DFT results

compound, space group, case, theory, result
CaLaIrZn, Amm2, -2.25% uniaxial strain along [001], HSEsol+SOC, "density of states within about 0.2 eV of the Fermi level 0.516 states/eV per atom; mean Fermi velocity 4.114 10⁵ m/s; energy relative to the unstrained cell 2.423 meV/atom; uniaxial stress, positive in tension -1.419 GPa"
orthorhombic Rh-Cu compound Rh₅Cu₂, "Immm, #71", under uniaxial strain of -1.2% in the [001] direction, DFT (r2SCAN), "energy relative to the unstrained cell 1.781 meV/atom; uniaxial stress, positive in tension -3.503 GPa"